Simulation summary

According to r2SCAN+rVV10, trigonal ordered MoS$_{1.5}$Te$_{0.5}$ in P3m1 has a calculated widest gap in the density of states around E$_F$ of 0.283 eV and a calculated HOMO-LUMO gap of 0.283 eV.